DFT results

binary-encounter-Bethe (BEB) theory on Hartree-Fock orbitals with an ωB97M-V threshold run on gaseous PbH3, name: lead trihydride (remark: not checked against measurements; too low, as an outer core shell is left out) finished: electron collisional ionisation rate coefficient in a Maxwellian plasma with kT_e = 2 eV = 4.3e-16 m³/s, electron collisional ionisation rate coefficient in a Maxwellian plasma with kT_e = 3 eV = 2.7e-15 m³/s, electron collisional ionisation rate coefficient in a Maxwellian plasma with kT_e = 5 eV = 1.4e-14 m³/s, electron collisional ionisation rate coefficient in a Maxwellian plasma with kT_e = 10 eV = 5.6e-14 m³/s
r²SCAN with half a core hole run on InGaZnO4 (amorphous), O atom (neighbours Zn at 2.02 Å (which has 4 O), In at 2.05 Å (5 O), In at 2.25 Å (5 O), In at 2.34 Å (6 O)), pristine structure from quench run 5, 1 eV line broadening, absolute energy scale set by the measured peak of ZnO (remark: not checked against measurements; a learned potential made the glass) finished: O K-edge absorption intensity at the top of peak 1 of 3 (as a cross section) = 1.17 Mb, O K-edge XAS peak cross-section (peak 2 of 3) = 1.02 Mb, photoabsorption cross-section σ at the 3rd of 3 O K-edge peaks = 0.55 Mb
r2SCAN meta-GGA run on amorphous indium gallium zinc oxide with an atomic ratio of In:Ga:Zn = 1:3:6, O atom (bonded to 1 Ga and 3 Zn; 2.99 Å from the defect) at an O vacancy holding two H (charge 0; as two H on metals; the missing O was bonded to 1 Ga and 3 Zn; nearest metals Ga at 1.9 Å, Zn at 2.0 Å, Zn at 2.0 Å, Zn at 2.3 Å and Ga at 3.4 Å) (remark: not checked against measurements; a learned potential made the glass; with the core hole its sign may differ) finished: O 1s binding energy shift without final-state effects, relative to the O average in the defect-free film = -0.33 eV, initial-state ΔBE(O 1s) vs. the same atom without the defect = 0.09 eV
r²SCAN with HSE06 band edges run on cubic Sc2O3 in Ia-3, B on O's site, in the growth that favours it most, with chemical potentials relative to the elements of -1.35 eV for B and -6.43 eV for O (remark: not checked against measurements) finished: midgap formation energy = 0.93 eV
r²SCAN+rVV10 with PBEsol's Born charges and ε∞ run on rutile TiO2 supercell (8 formula units) with 1 Sr substituting for Ti and 2 F for O, most stable arrangement identified, unstressed, Imm2 (No. 44), ideal rutile frame with a ≤ b, mechanically clamped monodomain at 0 K (remark: this method missed its lab check; undoped rutile TiO2 comes out much too soft) finished: lowest principal static dielectric constant = 13.1, second-largest principal static dielectric constant = 30.6, largest principal static dielectric constant = 57.7
harmonic transition-state theory on optB88-vdW//rev-vdW-DF2 run on elementary step HfCl2* → HfCl* + Cl* at the Hf/N-terminated (100) surface of HfN (remark: the same calculation in rev-vdW-DF2 missed its lab check on barriers) finished: log10(k1/s⁻¹), forward step, T = 200 °C = -0.3, log10(k1/s⁻¹), forward step, T = 300 °C = 2.0, log10(k1/s⁻¹), forward step, T = 400 °C = 3.6
HSE06 hybrid DFT run on 3C-SiC in F-43m, point defect K_C finished: distance between K and its nearest neighbor Si in the +4 charge state = 2.57 Å, off-center displacement of K (charge state +4) = 0.05 Å, distance between K and its nearest neighbor Si in the +3 charge state = 2.59 Å, off-center displacement of K (charge state +3) = 0.07 Å, distance between K and its nearest neighbor Si in the +2 charge state = 2.61 Å, off-center displacement of K (charge state +2) = 0.07 Å
HSE06 ΔSCF on r²SCAN+rVV10 geometries run on hydroxylated α-Al2O3(0001) slab carrying 15.3 bridging OH groups per square nanometer of surface, N atom (in C4H12NSi; bonded to H, C and Si; accepting an H bond from O) of the adsorbed product of the step O-H* + SiH2(NHtBu)2 → O-SiH2(NHtBu)* + tBuNH2, coverage = 0.73/nm2 (remark: not checked against measurements; the product may have lower forms) finished: core-level N 1s binding-energy shift (relative to N bonded to H, C and Si in gaseous SiH2(NHtBu)2) = -0.85 eV
harmonic transition-state theory on RPBE//rev-vdW-DF2 run on reaction CH2CH* → CH2* + CH* on Ru/Si-terminated CsCl-type RuSi(110) finished: log10(k1/s⁻¹), forward step, T = 200 °C = -3.8, log10(k1/s⁻¹), forward step, T = 300 °C = -0.9, log10(k1/s⁻¹), forward step, T = 400 °C = 1.2, log10 kb (s⁻¹ per site, unit coverages) at 300 °C = 7.7
transition-state theory on r²SCAN+rVV10 run on α-cristobalite SiO2(101) at a hydroxyl coverage of 4.9 nm⁻² (one OH per silanol Si), reaction O-AlMe2* + NH2 → O-AlMe(CH2)* + NH3 (hydrogen abstraction by a radical; following O-H* + AlMe3 → O-AlMe2* + CH4; the grafted Al is bonded to one O and one OH of the surface), calculated in a cell of 1.63 square nanometers (remark: not checked against measurements; depends by tenths of an eV on whether the radical is hydrogen-bonded; depends on whether the radical takes a hydrogen bond) finished: log10 k for the surface reaction of the adsorbed reactant (k in s⁻¹, 300 °C) = 11.1, log10 k for the surface reaction of the adsorbed reactant (k in s⁻¹, 400 °C) = 11.3
transition-state theory on rev-vdW-DF2//r²SCAN+rVV10 run on m-ZrO2(-111) hydroxylated with 4.5 bridging OH nm⁻², tetrakis(dimethylamido)hafnium adsorbed on a full inhibitor layer of aniline (bound by aniline + OH* → C6H6N* + H2O; 2.3 per nm²), cell footprint 1.33 nm² (remark: not checked against measurements; it binds more strongly between the inhibitors; rates may be too high at low temperature; with estimated vibrations) finished: Arrhenius activation energy of molecular desorption at 250 °C = 0.72 eV, log10 of the first-order rate constant for molecular desorption in s⁻¹ at 150 °C = 10.5, log10 of the first-order rate constant for molecular desorption in s⁻¹ at 250 °C = 12.2
HSE06 hybrid DFT run on zircon-type ZrSiO4, (F_O + H_i) complex, most stable geometry for each charge state (remark: the pair may not be bound; not checked against measurements) finished: V_rel (q = +2, EF = VBM) = 4.4 Å^3, relaxation volume for q = +2, EF at the CBM = 13.3 Å^3, strain derivative of the defect formation energy, dE_f/dε, for biaxial tension in the (001) plane, q = +2, EF at the VBM = -70 meV/%, minimum ∂E_form/∂ε over orientations, uniaxial tension along [100] with lateral relaxation, charge state +2, Fermi level at Ev = -112 meV/%, maximum strain derivative of the defect formation energy over orientations, uniaxial tension along [100], charge state +2, Fermi level at the VBM = 46 meV/%